Simulation summary

| formula | space group | case | theory | remark | result |
|---|---|---|---|---|---|
| trigonal Hf2Zr4CS5 | P3m1, no. 156 | - | SevenNet-0 (machine-learned potential) | doubtful: it relaxed to a cell whose proportions differ from the given one's by over 8% | shear modulus (Hill average) 47.14 GPa; Young's modulus (Hill average) 126.7 GPa; elastic constant C11 215.3 GPa; elastic constant C12 100.9 GPa; elastic constant C13 97.49 GPa; elastic constant C33 193.8 GPa |
| hexagonal TaNbN2 | P-6m2, no. 187 | P-6m2-ordered, unlike-pair fraction 50% | GGA-PBEsol | - | density 12.02 g/cm³; mean distance to the nearest neighbour 2.192 Å |